{"compound": "CH4 adsorbed on Ru(10-15) with a precoverage of 7.4 CH3 nm⁻²", "system": "1.35 nm² surface supercell", "method": "optB88-vdW//rev-vdW-DF2", "remark": "the same calculation in rev-vdW-DF2 missed its lab check on clean surfaces", "ΔE_ads (negative for stable adsorption) [eV]": -0.24, "adsorption energy difference from the bare surface (positive if weaker) [eV]": 0.07}
{"compound": "a single Pt adatom on monolayer MoS2 under 3% of biaxial tension", "method": "HSE06//r2SCAN+rVV10", "remark": "the same calculation in r2SCAN+rVV10 missed its lab check on barriers", "lowest hopping diffusion barrier [eV]": 0.662}